Computed values

[hybrid DFT (HSE06)] Mo-site In in free-standing 2H-MoS2 single layer (remark: such values missed their lab check): transition level ε(-/2-) measured from the VBM = 2.30 eV, transition level ε(-/2-) measured down from the CBM = -0.08 eV, defect level ε(-1/-2) with respect to the vacuum level = -4.08 eV
[HISS] monoclinic HfO2 (P21/c), Rh on Hf's site, net spin 2 μB at charge +1 and 1 μB at charge 0 (remark: the spin is unsure; this method missed its lab check): transition level ε(+/0) measured from the VBM = 1.07 eV, donor ionization energy (+/0) = 5.51 eV
[hybrid DFT (HSE06)] 3C-SiC (F-43m), vacancy of Si, net spin 1 μB at charge +1 and 0 μB at charge 0 (remark: the same atoms are lower as another defect; may be a broken-symmetry spin state; the spin is unsure): transition level ε(+/0) measured from the VBM = 0.08 eV, donor ionization energy (+/0) = 2.15 eV
[hybrid DFT (HSE06)] diamond cubic Si, As–C complex (As_Si–C_Si), in its lowest form at each charge (remark: the pair may not be bound): transition level ε(+/0) measured from the VBM = 0.67 eV, pressure coefficient of ε(+1/0) − EV = 33 meV/GPa, pressure coefficient of the (+1/0) transition level relative to the conduction band, as depth below the CBM = -51 meV/GPa
[HISS] monoclinic Ga2O3, vacant Ga site (Va_Ga), on the Ga site with 4 O neighbours at a mean 1.84 Å, net spin 1 μB at charge -2 and 0 μB at charge -3, in a metastable form at charge -2 (remark: one charge is never the lowest (negative U); this method missed its lab check): transition level ε(2-/3-) measured from the VBM = 2.43 eV, transition level ε(2-/3-) measured down from the CBM = 2.96 eV
[G₀W₀@r2SCAN + r2SCAN relaxation energies] β-Si3N4, Sb atom occupying a Si lattice site (Sb_Si) (remark: a charge may not be stable; the host's gap may be too narrow; not converged with the cell's size; not checked against measurements): transition level ε(-/2-) measured from the VBM = 5.47 eV
[rev-vdW-DF2] W-site Ge in free-standing 2H-WS2 single layer (remark: such values missed their lab check): transition level ε(+/0) measured from the VBM = -0.02 eV, donor ionization energy (+/0) = 1.89 eV, defect level ε(+1/0) with respect to the vacuum level = -5.95 eV, acceptor ionization energy (0/-) = 0.93 eV, transition level ε(0/-) measured down from the CBM = 0.94 eV, defect level ε(0/-1) with respect to the vacuum level = -5.00 eV
[dielectric-dependent range-separated hybrid r2SCAN] Re on W's site beside an adatom of H in free-standing monolayer 2H-WSe2 (remark: the same atoms are lower as another defect; such values missed their lab check): acceptor ionization energy (0/-) = 2.46 eV, transition level ε(0/-) measured down from the CBM = 0.12 eV, defect level ε(0/-1) with respect to the vacuum level = -3.31 eV
[hybrid DFT (HSE06)] zirconium oxide ZrO2 (P42/nmc), interstitial Mn atom (Mn_i) (remark: a lower state may be missing; less sure for a partly filled d or f shell; a charge may not be stable; an unsure finite-size correction; the carriers may be the host's own; the host's gap may be too narrow; this method missed its lab check): transition level ε(7+/6+) measured from the VBM = 0.20 eV, transition level ε(7+/6+) measured down from the CBM = 5.54 eV